[r²SCAN+rVV10] trigonal Li4Hg2P2Se (space group P-3m1): shear elastic modulus = 22 GPa, Young's modulus = 57 GPa
[r²SCAN+U] monoclinic CaV3O8 (space group P21/m): shear elastic modulus = 48 GPa, Young's modulus = 120 GPa
[r²SCAN+rVV10] orthorhombic Zn2NI (space group Pbca): shear elastic modulus = 24 GPa, Young's modulus = 65 GPa
[DFT-r2SCAN] monoclinic ordered Ga0.6Al1.4Se3 (space group Cm): shear elastic modulus = 7 GPa, Young's modulus = 18 GPa
[r²SCAN+U] Fe2WO6 (space group P42/mnm): shear elastic modulus = 101 GPa, Young's modulus = 262 GPa
[DFT-r2SCAN] orthorhombic BaLu2PdO5 (space group Pnma): shear elastic modulus = 60 GPa, Young's modulus = 156 GPa
[DFT-r2SCAN] Sc3ZnAl7Ge (space group Cmcm): shear elastic modulus = 59 GPa, Young's modulus = 146 GPa
[DFT-r2SCAN] cubic ZrAuAl (space group F-43m): shear elastic modulus = 60 GPa, Young's modulus = 156 GPa
[r²SCAN+U] rhombohedral NiSnO3 (nickel(II) stannate) (space group R3c): shear elastic modulus = 93 GPa, Young's modulus = 241 GPa
[DFT-r2SCAN] Mo3Te3I (space group R-3): shear elastic modulus = 16 GPa, Young's modulus = 42 GPa
[DFT-r2SCAN] hexagonal CoGe (cobalt monogermanide) (space group P-62m): shear elastic modulus = 100 GPa, Young's modulus = 253 GPa
[r²SCAN+rVV10] cubic CsRbKSb (space group F-43m): shear elastic modulus = 10 GPa, Young's modulus = 24 GPa
[r²SCAN+rVV10] cubic Na3AsTe3 (space group P213): shear elastic modulus = 8 GPa, Young's modulus = 22 GPa
[DFT-PBEsol] tetragonal Sc2Ti2ReIn (space group P4/mmm): shear elastic modulus = 49 GPa, Young's modulus = 126 GPa
[r²SCAN+U] ilmenite-type CoMnO3: shear elastic modulus = 86 GPa, Young's modulus = 226 GPa
[DFT-r2SCAN] cubic Ga4As3N (space group P-43m): shear elastic modulus = 52 GPa, Young's modulus = 130 GPa
[DFT-r2SCAN] monoclinic Co2Sn5 (space group C2/c): shear elastic modulus = 32 GPa, Young's modulus = 85 GPa
[DFT-PBEsol] La4AuIn (space group P4/mmm): shear elastic modulus = 20 GPa, Young's modulus = 52 GPa
[r²SCAN+rVV10] tetragonal CaY2Bi2Te3 (space group P4/nmm): shear elastic modulus = 33 GPa, Young's modulus = 82 GPa
[DFT-r2SCAN] hexagonal NaPd3Pb5 (space group P6/mmm): shear elastic modulus = 9 GPa, Young's modulus = 26 GPa
[DFT-r2SCAN] CaInSn (space group P63mc): shear elastic modulus = 22 GPa, Young's modulus = 56 GPa
[DFT-r2SCAN] tetragonal Ba2TaMoO6 (space group P4/mmm): shear elastic modulus = 106 GPa, Young's modulus = 264 GPa
[r²SCAN+U] Mg3WO6 (space group P21/c): shear elastic modulus = 89 GPa, Young's modulus = 224 GPa
[DFT-r2SCAN] rhombohedral GaSiPN4 (space group R-3): shear elastic modulus = 110 GPa, Young's modulus = 286 GPa
[DFT-r2SCAN] BaY4Ga2Te4 (space group P63/mmc): shear elastic modulus = 34 GPa, Young's modulus = 87 GPa
[r²SCAN+rVV10] rhombohedral Mo2AsTe4 (space group R-3m): shear elastic modulus = 27 GPa, Young's modulus = 66 GPa
[DFT-r2SCAN] cubic ordered Hf1.5Ti0.5Ni (space group Fd-3m): shear elastic modulus = 56.8 GPa, Young's modulus = 150 GPa
[r²SCAN+rVV10] (NO)(AsF6) (space group I213): shear elastic modulus = 12 GPa, Young's modulus = 31 GPa
[DFT-r2SCAN] orthorhombic Be2PN3 (space group Cmc21): shear elastic modulus = 195 GPa, Young's modulus = 456 GPa
[DFT (LDA)] tetragonal Lu4NiN3 (space group P4mm): shear elastic modulus = 106 GPa, Young's modulus = 262 GPa
[r²SCAN+rVV10] perovskite CaNbO3: shear elastic modulus = 82 GPa, Young's modulus = 214 GPa
[r²SCAN+rVV10] monoclinic Tl2SiTe3 (space group P21/c): shear elastic modulus = 7 GPa, Young's modulus = 18 GPa